DFT results

When YCu2GeP (space group I4mm) is calculated with PBEsol, the ρλ along the c-axis is 6.590 10⁻¹⁶ Ω m². When MgCdO2 (space group R3m) (+3.6% biaxial strain in the (0001) plane) is calculated with rVV10, the volume is 15.2 Å³/atom. We ran HSE06 on MgZn4Se2Te3 (space group R3m) (ε_[1-100] = +1%, uniaxial) and found that its computed band-gap energy is 1.53 eV. We ran r2SCAN+SOC on HfPtAl (space group P6_3/mmc) and found that its D(E) averaged from about 0.2 eV below to about 0.2 eV above EF is 0.731 states/eV per atom.